Calculated properties

DFT (r2SCAN) run on BaSrTe2O6 in R-3 finished: formation energy per atom = -1.99 eV/atom
DFT (r2SCAN) run on La2CoNiO6 in R-3 finished: atomic volume = 11.3 Å³/atom
PET-OMat-S (machine-learned potential) run on ZrVAg in P4/nmm finished: lowest optical-branch frequency at the BZ center (negative for an imaginary mode) = 58.78 cm⁻¹
MS-PBEl run on pyrite-type magnesium peroxide, -1.5% biaxial strain in the (001) plane finished: E(ε) − E(0) = 4.276 meV atom⁻¹, mean in-plane normal stress in the tension-positive convention = -4.336 GPa
DFT-PBEsol run on SrCuP in F-43m finished: hole effective mass (harmonic mean over directions) = 0.269 m0
GW (G0W0@PBE) run on CdGa4P4Se in R3m finished: computed smallest direct gap = 2.089 eV
MGGAC run on CrNi5 in Cmmm finished: net magnetization = 0.83 μ_B/atom
DFT (r2SCAN) run on Ca2OS in R-3m finished: atomic volume = 18.2 Å³/atom